Simulation summary

hexagonal Hf6GaSb2 (P-62m), (10-10) surface, 19.4 Å film | DFT-HSE06 | density of states within about 0.2 eV of the Fermi level: 0.476 states/eV per atom